Calculated properties

| compound | symmetry | method | Δn | refraction index | measured |
|---|---|---|---|---|---|
| orthorhombic tellurium dioxide | No. 46 | HSE06, of the electrons alone, at long wavelengths | 0.364 | 2.021 | TeO2 (phase not stated): refractive index = 2.26 (single crystal, at 630 nm, anomalous Bragg diffraction geometry); TeO2 (tellurite, Pbca): size of the birefringence = 0.35 (single crystal, at 671 nm) |
| HgSiO3 | R-3 | r2SCAN0, of the electrons alone, at long wavelengths | 0.004 | 1.632 | - |